First-principles data

Within r2SCAN, Hf₄SnC₂P in P-6m2 is found to have a Drude plasma energy ħΩ_p of 3.30 eV, an RMS Fermi velocity of 5.60 ×10⁵ m/s, a product of electrical resistivity ρ and carrier mean free path λ of 26.4 ×10⁻¹⁶ Ω m², a lowest Drude plasma frequency of 1.80 eV, a plasma frequency along the direction where it is highest of 3.83 eV and a product of bulk resistivity and mean free path (ρ0λ) along the optimal axis of 20.3 ×10⁻¹⁶ Ω m². Within r2SCAN, MgPd₅Zn₆ in Immm is found to have a Drude plasma energy ħΩ_p of 6.12 eV, an RMS Fermi velocity of 7.78 ×10⁵ m/s, a product of electrical resistivity ρ and carrier mean free path λ of 11.0 ×10⁻¹⁶ Ω m², a lowest Drude plasma frequency of 5.25 eV, a plasma frequency along the direction where it is highest of 7.13 eV and a product of bulk resistivity and mean free path (ρ0λ) along the optimal axis of 9.12 ×10⁻¹⁶ Ω m². Na3HgF6 in R3 was studied in r2SCAN, where its Drude plasma energy ħΩ_p equals 0.49 eV, its RMS Fermi velocity equals 0.36 ×10⁵ m/s, its product of electrical resistivity ρ and carrier mean free path λ equals 79.8 ×10⁻¹⁶ Ω m², its lowest Drude plasma frequency equals 0.39 eV, its plasma frequency along the direction where it is highest equals 0.64 eV and its product of bulk resistivity and mean free path (ρ0λ) along the optimal axis equals 48.8 ×10⁻¹⁶ Ω m². Sc₄FeRh₅ in P4/mmm was studied in r2SCAN, where its Drude plasma energy ħΩ_p equals 2.45 eV, its RMS Fermi velocity equals 3.38 ×10⁵ m/s, its product of electrical resistivity ρ and carrier mean free path λ equals 33.1 ×10⁻¹⁶ Ω m², its lowest Drude plasma frequency equals 2.01 eV, its plasma frequency along the direction where it is highest equals 2.64 eV and its product of bulk resistivity and mean free path (ρ0λ) along the optimal axis equals 27.8 ×10⁻¹⁶ Ω m².